DFT results

According to HSE06, an O vacancy in an a-HfO2 stack contacted on both sides by Ti3AlC(001) electrodes (7.4 Å from the electrode's outer plane at interface 2, in the amorphous HfO2, at a site bonded to 3 Hf, 7.2×10¹³ per cm²) (remark: one site in one model; includes a false magnetism of the electrode) has a formal charge state of the defect at the electrode's E_F of 0.00 e, a number of electrons transferred from the defect to the electrode (Bader) of 0.00 and a d_min(Hf–Hf) across the vacancy of 3.14 angstrom.